Calculated properties

formula; symmetry; method; theoretical electronic band gap [eV]
AgBSe2; I-42d; DFT-HSE06; 2.68
MgAu2GeSe4; I-42m; PBEsol0; 0.64